Simulation summary

compound & space group & theory & result \\
\hline
Si3S4 & #5 & r2SCAN+rVV10 & formation energy from the elements -0.6 eV atom⁻¹ \\
Be4SnS4 & #87 & r2SCAN+rVV10 & formation energy from the elements -0.6 eV atom⁻¹ \\
CaAgF4 & I4/mcm & HSE & volume 14 Å^3/atom \\
Sr2Sc2Te5 & Pnma & r²SCAN & net magnetic moment μ 0.0 μ_B/atom \\
Co3AuO6 & #14 & r2SCAN+U & crystal density 7.65 g/cm^3; E_compound − E_competing phases 164 meV/atom \\
MgAlVO4 & #74 & HSE & calculated minimum direct band gap 2.90 eV \\
Li3AlF6 & #12 & r²SCAN & net magnetic moment μ 0.0 μ_B/atom \\
Li3Sc5W12Si16 & #1 & GGA-PBEsol & excess of the DOS just below EF over the DOS just above EF -21 %; electronic density of states N(E) just above or just below EF, whichever is smaller 0.25 per eV per atom \\